Simulation summary

| formula | symmetry | case | method | result | measured |
|---|---|---|---|---|---|
| Cd2SnGeP4 | I-4 | - | r²SCAN+rVV10 | density 4.73 g/cm³; energy above competing phases 4 meV/atom; cohesive energy 3.20 eV/atom | - |
| Ni12Y2P7 | P-6 | - | r²SCAN | density 7.12 g/cm³; energy above competing phases -9 meV/atom; cohesive energy 4.99 eV/atom; states at Fermi level 0.47 per eV per atom | - |
| AgZnInSe3 | I-42d | - | r²SCAN+rVV10 | density 5.65 g/cm³; energy above competing phases 15 meV/atom; cohesive energy 3.19 eV/atom | - |
| fcc Sc | - | spin-paired calculation | r²SCAN | density 2.97 g/cm³; cohesive energy 3.93 eV/atom; states at Fermi level 2.015 per eV per atom | Sc (P63/mmc): cohesive energy 3.9 eV per atom (0 K); Sc (hcp, P63/mmc): density 3 g/cm³ |
| Ru7B3 | P63mc | - | DFT-LDA | density 11.18 g/cm³; energy above competing phases 83 meV/atom; states at Fermi level 0.83 per eV per atom | density 10.789 g/cm³ (X-ray) |
| La2Si | I4/mmm | - | r²SCAN | density 6.01 g/cm³; cohesive energy 4.66 eV/atom; states at Fermi level 0.487 per eV per atom | - |
| double perovskite WCa3O6 | - | - | r²SCAN | density 5.17 g/cm³; energy above competing phases 8 meV/atom; cohesive energy 6.19 eV/atom | - |
| Zn2Ge3O8 | P4332 | - | r²SCAN | density 5.71 g/cm³; energy above competing phases 5 meV/atom; cohesive energy 4.65 eV/atom | density 5.72 g/cm³ (ordered spinel, X-ray density) |
| In8NiAs7S32 | C2 | - | r²SCANh | density 3.36 g/cm³; energy above competing phases 141 meV/atom | - |
| CrCuSbO6 | P4_2nm | - | r²SCAN+U | density 6.01 g/cm³; energy above competing phases 55 meV/atom | - |
| Cd3HgTe4 | P-4m2 | - | r²SCAN+rVV10 | density 6.28 g/cm³; energy above competing phases 3 meV/atom; cohesive energy 2.27 eV/atom | - |
| Ti3Pb4TeO13 | R3m | - | r²SCAN+U | density 7.80 g/cm³; energy above competing phases -15 meV/atom | - |
| Hf4Zr6Ga3Sb3 | P-62m | - | r²SCAN | density 9.06 g/cm³; energy above competing phases 49 meV/atom; cohesive energy 5.40 eV/atom; states at Fermi level 0.46 per eV per atom | - |
| AuNb4 | R-3m | - | r²SCAN | density 10.54 g/cm³; energy above competing phases 165 meV/atom; cohesive energy 5.78 eV/atom; states at Fermi level 1.03 per eV per atom | - |
| Sn3Zr5Si | P6_3/mcm | - | r²SCAN | density 7.28 g/cm³; energy above competing phases -49 meV/atom; cohesive energy 5.52 eV/atom; states at Fermi level 0.52 per eV per atom | - |
| PtLa4Te3 | Cmmm | - | r²SCAN | density 7.11 g/cm³; energy above competing phases 27 meV/atom; cohesive energy 5.20 eV/atom; states at Fermi level 0.67 per eV per atom | - |